First-principles data

[r²SCAN+rVV10] α-arsenic triselenide, Ge_Se defect, 4e Wyckoff site, 2 As neighbours, mean distance 2.43 Å: d_min(Ge–Se), q = +2 = 2.55 Å, off-center distance of the Ge dopant, charge state +2 = 1.88 Å, d_min(Ge–As), q = 0 = 2.47 Å, off-center distance of the Ge dopant, charge state 0 = 0.61 Å, d_min(Ge–As), q = -1 = 2.49 Å, off-center distance of the Ge dopant, charge state -1 = 0.21 Å